2D SnGeS<sub>2</sub> (SnS prototype), top Ge+S, bottom Sn+S, diagonally polarized form, fully relaxed / DFT (PBEsol) (remark: not checked against measurements) / E − E<sub>polar</sub> 17.76 meV per 4-atom cell
bare rutile SnO2(110), etch step *OH + *OH → *O + H2O(g) (H2O forming from OH and a neighbouring OH; once the site has reacted with 2 HCl), 1.29 nm² cell / r2SCAN+rVV10 (remark: not checked against measurements; a better way to the gas may need less; sensitive to the slab's thickness; the initial surface may have a lower form) / max(E<sub>later</sub> − E<sub>earlier</sub>) over all pairs of states on the reaction pathway, desorption included 3.67 eV
a-Ga-Zn-O (cation ratio Ga:Zn = 5:1), O atom (bonded to 2 Ga; to 3 Ga without the defect; 1.48 Å from the defect) at interstitial H (charge -1; as a hydroxyl; nearest metals Ga at 2.4 Å, Zn at 2.5 Å, Zn at 2.5 Å, Ga at 2.6 Å and Ga at 2.7 Å) / HSE06 on r2SCAN geometries (remark: such values missed their lab check; a learned potential made the glass; metals trap two of the electrons; includes a lasting rearrangement of the glass) / ¹⁷O quadrupolar coupling constant C_Q -4.87 MHz
loss of one H atom from adsorbed CH<sub>2</sub>CCHCHCHCCH to the Rh(100) surface, leaving CHCCHCHCHCCH* and H* / r2SCAN+rVV10//rev-vdW-DF2 (remark: not checked against measurements) / reaction energy for separately adsorbed reactants and products -0.47 eV
RuCl₄(ad) → RuCl₃(ad) + Cl(ad) on RuSi(110) (CsCl prototype, Ru/Si-terminated) with N(CH₃)₂ precoverage 4.1 nm⁻², surface cell area 0.97 nm² / RPBE//rev-vdW-DF2 (remark: the surface itself rearranges; the layer rearranges into a higher form than its reference, and a lower one may exist; an adsorbed state may be short-lived; the saddle has no imaginary mode on a rigid slab; the reactant is unbound in this method, so this means little) / forward activation barrier from the adsorbed reactant 0.00 eV
Si vacancy near the SiO<sub>2</sub>/4H-SiC(11-20) interface, 4-fold C-coordinated site in 4H-SiC, 5.3 Å away from interface 1 / hybrid DFT (HSE06) (remark: one site in one model; the defect moves or rebonds away from this site; this method missed its lab check) / ε<sub>vert</sub>(+2 → +1) − E<sub>VBM</sub> of 4H-SiC 1.64 eV / structural relaxation energy after vertical charging, q = +2 to q = +1 0.36 eV / ε<sub>vert</sub>(+1 → +2) − E<sub>VBM</sub> of 4H-SiC 0.91 eV / structural relaxation energy after vertical charging, q = +1 to q = +2 0.37 eV / mass-weighted structural difference between the equilibrium geometries in charge states +2 and +1 0.8 amu^½ Å
near-interface V_Ga, fully strained (pseudomorphic) Al<sub>0.25</sub>Ga<sub>0.75</sub>N on GaN(0001), in GaN, 4.2 Å from interface 2 (GaN (000-1), N face, against Al<sub>0.25</sub>Ga<sub>0.75</sub>N), 4 N neighbours / hybrid DFT (HSE06) (remark: one site in one model; a metastable level; the defect moves or rebonds away from this site; includes a wider rearrangement of the stack; this method missed its lab check) / defect transition level (+3/+2) above E<sub>V</sub> of GaN 0.90 eV / (+3/+2) charge transition level below the CBM of GaN 2.31 eV / defect transition level (+3/+2) above E<sub>V</sub> of Al<sub>0.25</sub>Ga<sub>0.75</sub>N 1.07 eV / (+3/+2) charge transition level below the CBM of Al<sub>0.25</sub>Ga<sub>0.75</sub>N 2.64 eV
Ir2 cluster on Al(111), energetically lowest form found, including reactive binding to the surface / DFT (PBEsol) (remark: the same calculation in r2SCAN+rVV10 missed its lab check; it reacts with the surface, and a lower structure may well be missing) / −E<sub>form</sub> per atom of the adsorbed cluster, relative to isolated adatoms (positive = stable) 0.14 eV / ΔE per atom relative to bulk metal -1.18 eV / average binding energy per atom of the supported cluster, free-atom reference (positive = bound) 9.55 eV
isolated Sb adatom on an unsupported 1T-ZrS<sub>2</sub> monolayer / hybrid DFT (HSE06) (remark: a further charge may be stable) / highest stable charge state 2 e / minimum stable defect charge q<sub>min</sub> -1 e
a-In-Zn-O (cation ratio In:Zn = 1:1), Zn atom (bonded to 4 O at 1.86 to 2.22 Å), sample 6, generated by quenching, no defect introduced / HSE06 on r2SCAN geometries (remark: such values missed their lab check; a learned potential made the glass) / C_Q(⁶⁷Zn) 35.2 MHz
B-Nb<sub>2</sub>O<sub>5</sub>, Co<sub>Nb</sub> / DFT (r2SCAN) / no. of unpaired electrons for defect charge +6 2 / no. of unpaired electrons for defect charge +1 3 / no. of unpaired electrons for defect charge 0 2 / no. of unpaired electrons for defect charge -3 3 / local magnetic moment on the Co atom in charge state +6, within its PAW sphere 0.40 μ_B / local magnetic moment on the Co atom in charge state +1, within its PAW sphere 1.00 μ_B
amorphous InGaZnO4 with 6.9 OH per nm², band of the Hf-O stretch of OH bonded to Hf and In (one mode per cell) at the reacting site before the step O-HfCl3* + H2O → O-HfCl2(OH)* + HCl (earlier: HfCl4 binds at O-H and loses Cl as HCl), 1.2 nm² cell / DFT (PBEsol) (remark: one small patch, and a learned potential made the glass; other bonds also changed, which the equation doesn't show) / mean length of the bonds involved in the stretch 1.981 Å
interstitial O at the coincidence interface of tetragonal MoSi2(110) with two sheets of graphene, one solute atom per 0.71 nm², matched at 4:13 surface cells, rotated by 13.9°, graphene strained by 2.1% and 1.8% / r2SCAN+rVV10 (remark: not checked against measurements; an idealized interface, with no sites tried inside the graphene) / free-surface segregation energy from an interstitial site in bulk MoSi2 (negative if bound) (solute on the graphene fracture surface) -0.20 eV
otherwise H-passivated C(110) diamond surface, reaction H(g) + F* → HF(g) (abstraction by a radical) at a surface C atom, H on an adjacent C, 1.07 nm² surface cell / HSE06-D3(BJ)//r2SCAN+rVV10 (remark: r2SCAN+rVV10 missed its lab check on barriers) / activation barrier relative to the adsorbed state 0.89 eV / ΔE‡ measured from the infinitely separated reactants 0.87 eV / E<sub>b</sub>,rev referenced to the adsorbed products 2.08 eV / max(E<sub>j</sub> − E<sub>i</sub>) over all states i and later states j of the reaction path, including the desorbed state 0.89 eV
bare rutile TiO2(110), ordered monolayer of the sulfonic acid C6H6O3S (R-SO3H → RSO3* + H*, R = phenyl, H* on a surface anion), 2.61 molecules per nm², 1 per cell / rev-vdW-DF2 (remark: not checked against measurements; sensitive to the slab's thickness) / grafting energy per molecule from the vapour onto the ungrafted surface (favourable when negative) -2.44 eV / monolayer formation energy per unit area from the uncoated surface and the gas (negative if favourable) -6.4 eV/nm²
monoclinic HfO<sub>2</sub>(-111) bearing 2.3 terminal OH, 2.3 bridging OH and 2.3 H<sub>2</sub>O per nm² (hydroxylated), reaction O-H* + WF6 → O-WF5* + HF (first ligand exchange), simulation box cross-sectional area: 1.31 nm2 / r2SCAN+rVV10 (remark: not checked against measurements) / ΔE from infinitely separated reactants to infinitely separated products for the best of the sites tested -1.51 eV